r2SCAN+rVV10 run on substitutional Ba_Pb at the 180° domain boundary on (100) in tetragonal PbTiO₃, coherently strained on SrTiO₃, defect in the 0 charge state at (0, 0, 0) of the non-polar reference cell, areal defect density on the wall 1/65 Å⁻² finished: distance from Ba to its nearest bonded neighbour at the lowest-energy domain-wall site = 2.77 Å, q_Bader(Ba) at the most stable domain-wall site = 1.58 e, shortest bond length of Ba in the energetically favored domain = 2.74 Å, q_Bader(Ba) in the preferred domain = 1.58 e